Computed values

## CaMnNiP2 (I-4m2), (100) surface, 5.7 Å film
PBEsol+DMFT results
highest long-lived on-site d-electron moment in the paramagnetic (PM) phase: 2.616 μB
largest instantaneous d-electron local moment: 2.966 μB

## Ti3Te2 (I4/mmm), sheet, 3 layers
HSE06+D3(BJ) results
computed energy gap: 0.0 eV

## orthorhombic Ba2SiO4, Sc(Ba) (20-fold site), 1 in 8
HSE06 hybrid DFT results
remark: doubtful: it includes the strain energy of another functional's geometry
substitutional energy: 1.8 eV

## Au2AgZn(110) surface (#123), 4.2 Å film
HSE12s results
computed energy gap: 0.0 eV

## Sc3Se(001) surface (#63), 8.5 Å film
r²SCAN+D3(BJ)-ATM+SOC results
WF: 3.1 eV

## NbPt2Pd6(100) surface (#12), 11.1 Å film
PET-OMat-S (machine-learned potential) results
surface energy: 1.6 J/m²

## Ni3AgSn2Bi(010) surface (#8), 8.3 Å film
r²SCAN+rVV10 results
WF: 4.5 eV

## CsRb2IrO4 (#119)
HISS results
computed HOMO-LUMO gap: 2.379 eV
highest spin moment of any atom: 0.840 μB

## hexagonal WO3 (#191), Hf(W), 11.1% Hf
r2SCAN meta-GGA results
a: 7.436 Å
cell parameter along the c axis: 3.838 Å
average bond length at the dopant site (6 nearest neighbors): 2.037 Å
volume change per atom: 2.879 %

## Co2PdNi (P-6m2), (11-20) surface, 7.7 Å film
rMS-RPBEl results
WF: 4.2 eV

## NaAlSe2(100) surface (#140), 3.8 Å film
GGA-PBEsol results
computed energy gap: 2.9 eV

## Ba4As2Se (#227)
PBEsol+D3(BJ) results
electron effective mass: 0.43 mₑ

## ordered Al0.25Ga0.75PS3Se (#1)
HSE06 hybrid DFT results
remark: doubtful: it includes the strain energy of another functional's geometry
AlPS3Se–GaPS3Se mixing energy (P1 endmembers as reference): 0.036 meV atom⁻¹

## ordered BiSbS1.5Te1.5, neutral V(Bi) in a sheet, 20-atom cell
HSE06 hybrid DFT results
remark: doubtful
net spin magnetisation per cell: 0.000 μB
highest spin moment of any atom: 0.032 μB

## RhCo, (110) slab, about 9 Å thick ({100} on the underlying cubic axes), with Nb for the outermost Co
HSE06 hybrid DFT results
remark: doubtful
WF: 4.8 eV

## InGeTe (#166), two-dimensional crystal, 1 layer
HSE06+D3(BJ) results
electron affinity: 4.7 eV